{"compound": "ordered Hg0.25Mg0.75Te", "space_group": "Amm2", "system": "+1% uniaxial strain along [001]", "method": "CAM-B3LYP", "calculated VBM–CBM gap [eV]": 4.3}
{"compound": "B2NP", "space_group": "P-4m2", "system": "+1.2% biaxial strain in the (110) plane", "method": "vdW-DF2", "calculated VBM–CBM gap [eV]": 1.8}
{"compound": "C4Nb3Zr3", "space_group": "C2", "method": "AM05", "calculated VBM–CBM gap [eV]": 0.0}
{"compound": "BaO4Pb3", "space_group": "I4mm", "system": "+1.5% uniaxial strain along [100]", "method": "MN15", "calculated VBM–CBM gap [eV]": 4.2}
{"compound": "21R-SiC", "space_group": "R3m", "observed": "band gap = 2.86 eV (21R, exciton energy gap, at 4.2 or 6 K)", "method": "DSH", "calculated VBM–CBM gap [eV]": 3.0}
{"compound": "Cs3Ag2Br", "space_group": "P4/mmm", "method": "PBEsol", "calculated VBM–CBM gap [eV]": 0.2}
{"compound": "Au2LuSi2", "space_group": "I4/mmm", "method": "r2SCAN", "calculated VBM–CBM gap [eV]": 0.0}
{"compound": "SrMo2Si2C", "space_group": "P4/mmm", "system": "+3.6% shear strain between [100] and [001]", "method": "PBEsol+DMFT", "calculated VBM–CBM gap [eV]": 0.0}
{"compound": "Co2NiW", "space_group": "P4/mmm", "method": "HSE06", "calculated VBM–CBM gap [eV]": 0.0}
{"compound": "Mo2WTiSi4", "space_group": "Pmm2", "method": "r2SCAN", "calculated VBM–CBM gap [eV]": 0.0}
{"compound": "GeO6Sn2Sr", "space_group": "Imm2", "method": "TASK", "calculated VBM–CBM gap [eV]": 2.1}
{"compound": "MoPV", "space_group": "P-62m", "method": "HISS", "calculated VBM–CBM gap [eV]": 0.0}